Simulation summary

Measurements on Y2S3 (P21/m) find a formation enthalpy of -1180 kJ/mol (298 K). At the DFT-r2SCAN level, diyttrium trisulfide [Pbcn] shows an E$_{form}$ of -2.41 eV per atom.